Computed values

Formula	Symmetry	Case	Theory	E_surf [J m-2]	experiment
alpha-Zr	P63/mmc	(11-20) surface, 9.7 Å film	MEAM (force field)	2.4	Zr (α (hcp), P63/mmc): mean surface energy 1.9 J/m²